orthorhombic Nb-Co-Ru-Pt compound Nb₅CoRu₅Pt (Imm2, No. 44) was studied in DFT-r2SCAN, where its avg. distance from Co to its 13 NNs equals 2.800 Å.